DFT results

With r²SCANh, we obtain for WSb<sub>14</sub>O<sub>24</sub> in P1 a calculated energy gap of 3.94 eV. With an optimally tuned hybrid with spin-orbit coupling, we obtain for TiBa<sub>3</sub>O<sub>5</sub> in I4/mcm a calculated energy gap of 4.84 eV. With r²SCAN+rVV10, we obtain for BaO3 in Aea2 a formation enthalpy of -1.53 eV per atom. Calculations on pyrite-type magnesium dioxide with HSE06, without spin-orbit coupling yield a calculated energy gap of the photodiode's absorbing layer of 6.35 eV. Calculations on Bi<sub>4</sub>AuRh in P2<sub>1</sub>/c with r²SCAN+rVV10, from the optical spectrum yield an intraband plasma frequency of 3.24 eV. Calculations on Heusler SnTiCo<sub>2</sub> in Fm-3m with r2SCAN meta-GGA yield an incompressibility of 172 GPa. Calculations on OsGe in P2<sub>1</sub>3 with Boltzmann equation in r²SCAN yield a relative coherence contribution to the lattice thermal conductivity at 300 K (BTE, r2SCAN) of 0.96 %, a ratio of κ<sub>L</sub> in the most conductive direction to that in the least conductive at 300 K (Boltzmann transport, r²SCAN) of 1.00, a 300 K lattice thermal conductivity (LTC) in the lowest-κ direction from r2SCAN Boltzmann transport calculations of 9.03 W m⁻¹ K⁻¹, an average relative linewidth ⟨Γ/ω⟩ at 300 K from the r2SCAN phonon Boltzmann equation of 0.70 % and a Tr(κ<sub>L</sub>)/3 (r2SCAN, T = 300 K) of 9 W m⁻¹ K⁻¹. Calculations on Cu<sub>2</sub>AgSbTe<sub>4</sub> in I-4 with HSE06 hybrid DFT yield a calculated energy gap of 0.00 eV.